DFT results

In$_5$AlN$_6$ (P-6m2) was studied in PET-OMat-S+D3(BJ) (machine-learned potential), where its formation energy from the elements equals 0.3 eV/atom.
Within DFT-LDA, gamma-Nb$_4$N$_3$ (I4/mmm) (remark: doubtful: it includes the strain energy of another functional's geometry) is found to have a formation energy from the elements of -1.6 eV/atom.